Simulation summary

compound, method, remark, result
isolated Co adatom on 2 ML of pseudomorphic Ru on Rh(111), GGA-PBEsol, the added element's arrangement is assumed, "shortest interatomic distance to Ru at the top of the lowest hopping barrier 2.29 Å; adatom height at the transition state of the easiest hop, relative to the clean surface's outermost atom 1.78 Å; net Bader charge at the saddle point of the lowest-energy hopping path 0.13 e; magnitude of the adatom's Hirshfeld spin moment at the transition state of the lowest-barrier hop 1.82 μ_B"
a single Sn adatom at a B step (with a triangular microfacet) of Ru(0001), GGA-PBEsol, -, "first-neighbour Ru distance at the step foot 2.74 Å; Bader charge at the foot of the step 0.31 e; Hirshfeld spin moment, absolute value, at the step's foot 0.00 μ_B"